WMoAl2N4 [P3m1], (11-20)-oriented surface, 7.5 Å thick film by r²SCAN -> work function 3.73 eV
InGaNAs [Pmc2_1] by PET-OMAD-S (machine-learned potential) (remark: without LO-TO splitting) -> highest zone-center phonon 561 cm⁻¹